Simulation summary

| Compound | Space group | Theory | Result |
|---|---|---|---|
| rhombohedral ordered Sr0.75Ca0.25Mg2 | R3m | DFT (r2SCAN) | elastic shear modulus 17.9 GPa; Young's modulus of elasticity 44.2 GPa; Poisson's coefficient ν 0.24; ρ_calc 2.24 g/cm3; bulk modulus −V(∂P/∂V) 27.9 GPa; AU 0.44 |
| tetragonal NbZr2 | P4/nmm | DFT (r2SCAN) | hyperbolic bandwidth 0.00 eV; average interband contribution to Im(ε) in the 800–2500 nm range 47 |